r2SCAN gives Zn$_4$TaNbN$_6$ (C2) an E$_{form}$ of -0.63 eV/atom. HSEsol gives TaW$_2$CN$_2$ (Cm) a DOS within ~0.2 eV of E$_F$ of 0.258 states/eV per atom.